Task: estimate the r²SCAN result for Cs2NaSb in P6_3/mmc (gap: own, wavelength: 589, thickness: 500).
Answer: Δn at 589 nm 0.663

Q: What does r2SCAN+rVV10 give for CuKTe in P6_3/mmc (gap: own, wavelength: 589, thickness: 500)?
A: The Δn at 589 nm is 0.595.

Task: estimate the an independent-particle absorption spectrum (r2SCAN+rVV10, shifted to HSE06's gap) result for Mo3S4Se2 in P-62m.
Answer: Δn at 589 nm 1.724, index of refraction at 589 nm 4.12 and theoretical blueshift of the optical absorption onset from the electronic band gap 0.34 eV

Q: What does an independent-particle absorption spectrum (r2SCAN+rVV10, shifted to HSE06's gap) give for Mg3W4Se8Br6 in P312?
A: The Δn at 589 nm is 1.019, the index of refraction at 589 nm is 3.17 and the theoretical blueshift of the optical absorption onset from the electronic band gap is 0.00 eV.